rhombohedral Ba2La2NiTe2O12 (R-3, no. 148), at 600 K / r2SCAN+U / phononic part of the thermal conductivity for heat flow along the crystallographic a axis: 1.7 W/m·K / κ_ph ∥ b: 1.7 W/m·K / κ_L,c: 1.4 W/m·K
cooperite (platinous sulfide), at 600 K / r2SCAN / phononic part of the thermal conductivity for heat flow along the crystallographic a axis: 33 W/m·K / κ_ph ∥ b: 33 W/m·K / κ_L,c: 33 W/m·K